Calculated properties

Na2C2PN (Pmm2) | PET-OMat-S (machine-learned potential) (remark: doubtful: the cell and its end members may not have kept one structure) | mixing enthalpy with respect to Pmmn NaCN and Pmmn NaCP 70.15 meV per atom
Mn3Fe4Co2Ni (Pmmm), (110) surface plane, d_slab = 4.0 Å | hybrid DFT (HSE06) | computed bandgap 0.00 eV
WHg2TlF6 (Immm), (001) surface plane, d_slab = 9.7 Å | rev-vdW-DF2 (remark: doubtful: it includes the strain energy of another functional's geometry) | γ_surf 0.14 J/m²
Pd3NiSe6 (R3) | DFT (r2SCAN) | cell parameter a 6.386 Å | cell parameter along the c axis 16.68 Å
PbCdSn2S4 (Pm) | rVV10 | computed bandgap 0.30 eV
magnesium selenate (I-4) | DFT (LDA) | B0 11 GPa
Ti4Pd5Zn (P4/mmm), neutral Zn-on-Ti antisite defect (site 1 of 2), 40-atom host supercell, chemical potentials taken from the elemental phases | r²SCAN+SOC (remark: doubtful: it includes the strain energy of another functional's geometry) | energy of formation -0.18 eV
KInS (Cmcm), (001) surface, 6.0 Å film | DFT (r2SCAN) | mean NN distance 2.768 Å | distance between the top and bottom atomic planes of the slab 3.259 Å | shortest interatomic distance 2.594 Å
Pb4Si4Ge3C5 (Imm2) | DFT (LDA) (remark: doubtful: it includes the strain energy of another functional's geometry) | enthalpy of formation 0.65 eV atom⁻¹
Au2Rh2Ge2Se7S (Cm) | hybrid DFT (HSE06) | enthalpy of formation -0.39 eV atom⁻¹
Ni4Cu3Al (I4/mmm), (100) surface, 9.0 Å film | EAM (force field) | γ_surf 1.59 J/m²
HfZr5N3 (Cmmm), neutral Zr vacancy (site 4 of 4), 36-atom host supercell, chemical potentials taken from the elemental phases | r²SCAN+SOC (remark: doubtful: it includes the strain energy of another functional's geometry) | energy of formation 4.08 eV
Ca4MgSe5 (R-3m) | hybrid DFT (HSE06) | cell parameter a 4.134 Å | cell parameter along the c axis 50.70 Å
InGa2BP4 (Pm) | GFN1-xTB (tight binding) | transverse sound velocity vt of the polycrystalline aggregate 3.107 km/s | Debye temperature derived from elastic moduli 378.1 K
wurtz-stannite Ag2CdSiS4, Cu-for-Cd substitution, site fraction 1/4 | r²SCAN+rVV10 (remark: doubtful: the moment doesn't fit the electron count, so bands are partly filled on this k-mesh) | net μ_spin per cell 0.696 μ_B | highest spin moment of any atom 0.140 μ_B
Sc2Pt5Zn, thin film exposing the (100) face, thickness ≈ 8 Å, indices referred to the ordered cell, Pd substituted for the outermost Pt | hybrid DFT (HSE06) | WF 3.86 eV
La2YLu3O9 (P3m1) | optB88-vdW (remark: doubtful: it includes the strain energy of another functional's geometry) | enthalpy of formation -3.88 eV atom⁻¹
ZnGaAsS (R3m), Sn-for-Ga substitution, site fraction 1/13 | N12 (remark: doubtful: it includes the strain energy of another functional's geometry) | ΔE_sub 1.66 eV
ScPdNiGa (F-43m), (110) surface, 4.3 Å film | DFT (r2SCAN) | γ_surf 1.26 J/m²
RbLiGeF6 (P312), (11-20) surface plane, d_slab = 5.2 Å | hybrid DFT (HSE06) | computed bandgap 8.46 eV
Sc2RuAgC (P4/mmm), N-for-C substitution, site fraction 1/6 | DFT (r2SCAN) | ΔE_sub -1.85 eV
Hf2Pt3Pd (P4mm), (110) surface plane, d_slab = 9.7 Å | hybrid DFT (HSE06) | WF 4.34 eV
orthorhombic calcium zirconium trioxide, (001) surface plane, d_slab = 11.1 Å | HSE03 (remark: doubtful: it includes the strain energy of another functional's geometry) | γ_surf 1.20 J/m²
CdSn3Te4 (P4/mmm) | DFT (r2SCAN) | volume per atom 31.2 Å^3/atom
ordered CdS0.75Te0.25 (Cm) | vdW-DF3-opt1 (remark: doubtful: the gap is so narrow that the bands may be inverted) | direction-averaged hole mass mh (harmonic mean) 0.166 m₀
YGaCu2O4 (Imm2) | SOGGA11 (remark: doubtful: it includes the strain energy of another functional's geometry) | mixing enthalpy with respect to P63/mmc YCuO2 and P63/mmc GaCuO2 83.99 meV per atom
Ta2WVS8 (P3m1), Sb-for-S substitution (site 6 of 8), site fraction 1/24 | DFT (LDA) | average DOS within approximately ±0.4 eV of the Fermi level 0.667 states/eV per atom | spin polarisation near the Fermi level -0.73 % | net μ_spin per cell 0.815 μ_B | highest spin moment of any atom 0.243 μ_B
TlNbOF4 (C2), (100) surface plane, d_slab = 4.6 Å | hybrid DFT (HSE06) | computed bandgap 5.66 eV
Ta4Cr (I4/m), (100) surface, 7.2 Å film | SCAN+rVV10 (remark: doubtful: it includes the strain energy of another functional's geometry) | γ_surf 3.25 J/m²
Sc2Ge2Te5 (Cm), (010) surface plane, d_slab = 8.8 Å | DFT (r2SCAN) | mean NN distance 2.788 Å | distance between the top and bottom atomic planes of the slab 6.864 Å | shortest interatomic distance 2.697 Å
Cr3Ru (P4/mmm) | DFT-PBEsol | average DOS within approximately ±0.4 eV of the Fermi level 1.099 states/eV per atom | spin polarisation near the Fermi level 12.72 % | highest spin moment of any atom 0.618 μ_B
NaAg2Bi3ZrS8 (C2/m) | DFT-PBEsol (remark: doubtful) | electron effective mass 0.25 m₀